First-principles data

(11-20)-oriented ordered Sn0.5Ge0.5Te surface [No. 160], 8.6 Å thick film by r²SCAN (remark: doubtful: it includes the strain energy of another functional's geometry) => γ_surf 0.19 J/m²
BaPb3 [R-3m], (0001) surface, 22.9 Å film by PBEsol => γ_surf 0.44 J/m²
YNbO4 [P2/c], (001) surface, 5.3 Å film by PBE => γ_surf 0.75 J/m²
MgAg [Pm-3m], (110) surface, 6.9 Å film by MACE-MPA-0 (machine-learned potential) => γ_surf 0.78 J/m²
WSiGe [Pmmn], (010) surface, 16.0 Å film by LDA (remark: doubtful: it includes the strain energy of another functional's geometry) => γ_surf 2.31 J/m²
Ni4GeSi [Pmn21], (010) surface, 10.0 Å film by PET-OMat-S (machine-learned potential) => γ_surf 1.85 J/m²
(111)-oriented L12 TiZn3 surface, 6.7 Å thick film by PET-MAD-S 1.6 (machine-learned potential) => γ_surf 1.64 J/m²
(001)-oriented CoCu surface [No. 59], 10.0 Å thick film by PET-OMat-S (machine-learned potential) => γ_surf 1.80 J/m²
(11-20)-oriented N2SiZn surface [No. 156], 7.7 Å thick film by PET-MAD-S 1.6 (machine-learned potential) => γ_surf 1.23 J/m²
(100)-oriented beta-Sn surface, 14.8 Å thick film by revPBE (remark: doubtful: it includes the strain energy of another functional's geometry) => γ_surf 0.33 J/m²; vs measured: Sn (I41/amd): mean surface energy = 0.685 J/m² (in Sn vapour, wire stretching)
Ni2Cu3 [R-3m], (10-11) surface, 4.4 Å film by PBE => γ_surf 1.88 J/m²
delta′-NbN [P63/mmc], (10-10) surface, 7.5 Å film by r²SCAN => γ_surf 2.24 J/m²